With DFT-PBE, we obtain for HfZrGe2Se8 (space group P2) a ⟨d⟩ from the Se site to its 3 NNs of 2.800 angstrom.
Calculations on HfPdSe4 (space group P2/m) with rev-vdW-DF2 yield a ⟨d⟩ from the Se site to its 3 NNs of 2.619 angstrom.
With rev-vdW-DF2, we obtain for CrPtSe4 (space group P2/m) a ⟨d⟩ from the Se site to its 3 NNs of 2.519 angstrom.